DFT results

Crystal, Space group, Theory, Result
IrPtGe, "F4̄3m, #216", r2SCAN, CIELAB lightness L* 82; redness (a*) -4; b* 5; chroma C* 6
Ag₃ZnF₆, "P2₁/c, #14", r2SCAN, largest sphere-integrated spin magnetic moment 0.51 Bohr magnetons; energy by which the best altermagnetic configuration is favored over the best non-altermagnetic one -5.0 meV per magnetic atom
Li₂CaPuCl₈, "P1̄, #2", r2SCAN+U, avg. Bader vol. (Li) 3.7 Å³; avg. Bader vol. (Ca) 13.5 Å³; avg. Bader vol. (Pu) 18.1 Å³; avg. Bader vol. (Cl) 35.7 Å³
NbVMo6, Amm2, r2SCAN, mean Bader charge on niobium atoms 0.63 e; mean Bader charge on vanadium atoms 0.73 e; mean Bader charge on molybdenum atoms -0.23 e
C₁₅H₂₂N₂, "P2₁, #4", r2SCAN+rVV10 shifted to the HSE06 gap, direct absorption onset at α = 1 μm⁻¹ 3.66 eV; calculated absorption threshold measured from the band-gap energy 0.02 eV; direct absorption onset at α = 10 μm⁻¹ 3.74 eV; α_dir(589 nm) 0.00 per μm; theoretical maximum power conversion efficiency of a 0.5 μm thick solar cell from direct absorption 0.6 %
CeNiIn, P-62m, r2SCAN, bare plasma frequency ω_pl 1.84 eV; Fermi velocity v_F (rms) 1.32 ×10⁵ m/s; resistivity–mean free path product (ρλ) 24.3 ×10⁻¹⁶ Ω m²; lowest free-carrier plasma energy 0.97 eV; maximum Drude plasma frequency 2.89 eV; product of bulk resistivity and mean free path (ρ_0λ) along the optimal axis 10.9 ×10⁻¹⁶ Ω m²
lithium magnesium alanate, "P2₁/c, #14", r2SCAN, magnitude of the Mg quadrupole coupling constant 1.02 MHz; frequency of the uppermost Mg NQR line 0.305 MHz
Bi7Ti4TaO21, C2, r2SCAN, conduction-band effective mass 1.70 mₑ
TlPrP₂S₇, "P2₁/c, #14", r2SCAN+rVV10, single-crystal elastic constant C44 13.9 GPa; single-crystal elastic constant C55 15.4 GPa; single-crystal elastic constant C66 9.1 GPa; single-crystal elastic constant C15 -0.4 GPa; single-crystal elastic constant C25 1.3 GPa; single-crystal elastic constant C35 -0.6 GPa
ZnAlCrO₄, "Imma, #74", r2SCAN+U, single-crystal elastic constant C44 123 GPa; single-crystal elastic constant C55 128 GPa; single-crystal elastic constant C66 66.2 GPa
Hf₃Zn₃C, "Fd3̄m, #227", r2SCAN, shear modulus μ 93.6 GPa; Young modulus 231 GPa; negative ratio of transverse to axial strain 0.23; crystallographic density D_x 11.3 g/cm^3; K 145 GPa; universal anisotropic index 0.00
LaBiO₄, "I4₁/a, #88", r2SCAN, closest Bi–O contact distance 2.02 Å; closest La–O contact distance 2.48 Å